First-principles data

When Co3NiRu4 (Im-3m) is calculated with LDA, the DOS within ~0.2 eV of EF is 1.735 states/eV per atom, the spin polarization ratio near the Fermi energy is -49.46 % and the maximum site-projected spin moment is 1.031 μB.
When L12 NbRu3 (Pm-3m) (+2% uniaxial strain along [001]) is calculated with SCAN, the DOS within ~0.2 eV of EF is 1.026 states/eV per atom, the mean magnitude of the group velocity on the Fermi surface is 5.090 10⁵ m/s, the energy difference ΔE with respect to the unstrained lattice is 4.498 meV atom⁻¹ and the axial stress under uniaxial loading (tensile positive) is 5.346 GPa.
We ran PBEsol on Zr3MoAu2 (P4/mmm) (on the lattice of Zr3MoRh2) and found that its DOS within ~0.2 eV of EF is 0.874 states/eV per atom, its orientationally averaged unscreened plasma frequency is 4.578 eV, its ħω_p,ab is 4.742 eV, its c-axis Drude plasma frequency is 4.229 eV, its direction-averaged ρλ is 10.42 10⁻¹⁶ Ω m² and its resistivity–mean free path product in the basal plane is 9.716 10⁻¹⁶ Ω m².
We ran rMGGAC on MgY3N (Pm-3m) (+1.5% biaxial strain in the (001) plane) (remark: doubtful: the average over energy may be far from the value at the Fermi level itself, and can even change the other way) and found that its DOS within ~0.2 eV of EF is 0.630 states/eV per atom.
We ran WC on NbMoCN (R3m) and found that its DOS within ~0.2 eV of EF is 0.392 states/eV per atom and its mean magnitude of the group velocity on the Fermi surface is 5.140 10⁵ m/s.
We ran PBEsol on iridium monoboride (IrB) (P63/mmc) and found that its DOS within ~0.2 eV of EF is 0.144 states/eV per atom.
When Ru2Si (Fm-3m) (at 4 GPa) is calculated with HSE06, the DOS within ~0.2 eV of EF is 0.797 states/eV per atom and the mean magnitude of the group velocity on the Fermi surface is 6.168 10⁵ m/s.
We ran HISS on Sc3Ru2Zn (P4/mmm) and found that its DOS within ~0.2 eV of EF is 0.524 states/eV per atom.